Simulation summary

Task: estimate the r²SCAN result for Rb2NbVO6 (space group C2221).
Answer: V/N 17.7 Å³ per atom

Task: estimate the HSE result for BiRbTe<sub>2</sub> (space group R-3m, rhombohedral).
Answer: calculated band-gap energy 1.60 eV

Task: estimate the r²SCAN+rVV10 result for SiO<sub>5</sub>S (space group C2/c, monoclinic).
Answer: magnetization M 0.00 Bohr magnetons per atom

Q: What does linear response in LDA give for Ga<sub>2</sub>RuLi (space group Fm-3m, cubic)?
A: The maximum Stoner factor is 0.39.

Q: What does GGA-PBEsol give for HgMg<sub>2</sub> (space group P-62m, hexagonal)?
A: The resistivity of a square wire of width 8 nm at room temperature is 20.7 μΩ-cm.

Q: What does r²SCAN, with polar phonons by Feynman's polaron give for Zn<sub>2</sub>S<sub>2</sub>O<sub>4</sub> (space group P2<sub>1</sub>, monoclinic)?
A: The m<sub>p</sub>* (large electron polaron) is 0.549 mₑ.

Q: What does r²SCAN+rVV10 give for AuCdSeCl (space group C2/m, monoclinic)?
A: The lowest optical phonon frequency at Γ is 7 cm-1 and the highest zone-centre vibrational frequency including the LO shift is 249 cm-1.

Q: What does HSE give for Mg<sub>3</sub>CaSiN<sub>4</sub> (space group I4<sub>1</sub>/a, tetragonal)?
A: The calculated band-gap energy is 3.71 eV.